gas-phase reaction WF6 + Si(NH2)(OSiH3)3 → W(NH2)F5 + SiF(OSiH3)3, second reactant: a molecular model of an amino group on oxide; surface modeled: silicon oxynitride by PBE0-D3(BJ)//ωB97X-D3(BJ) (remark: not checked against measurements) → reaction enthalpy at 298 K -36.2 kJ/mol
gas-phase reaction CoCp(CO)2 + Si(OCH3)(OSiH3)3 → Co(CH3O)(CO)2 + Si(OSiH3)3(cyclo[CHCHCHCHCH]), second reactant: a molecular model of a methoxy group; surface modeled: silica by r2SCAN-D4//ωB97X-D3(BJ) (remark: not checked against measurements) → reaction enthalpy at 298 K 259.8 kJ/mol
gas-phase proton-transfer reaction BBr2F + HF → BBrF2 + HBr by r2SCAN-D4//ωB97X-D3(BJ) → reaction enthalpy at 298 K -78.1 kJ/mol
gas-phase formation of SnH3(CH3) and BH2CH3 from SnH2(CH3)2 and BH3 via ligand exchange by PW6B95-D3(BJ)//ωB97X-D3(BJ) (remark: not checked against measurements) → reaction enthalpy at 298 K -35.0 kJ/mol